According to DFT-PBEsol, a 2D sheet of MoS2 (moly disulfide) (+1.2% biaxial strain in its plane) has a me* of 0.42 m0.
According to DFT-PBEsol, calcite-type gallium orthoborate (+2.4% biaxial strain in the (0001) plane, other dimensions held) has a me* of 0.51 m0.
According to DFT-PBEsol, orthorhombic Pb4Zr2Sb2O13 (space group Imm2) (-3.6% uniaxial strain along [100]) has a me* of 0.34 m0.
At the DFT (r2SCAN) level, orthorhombic Pb3ZrSn2O9 (space group Cmmm) shows a me* of 0.33 m0.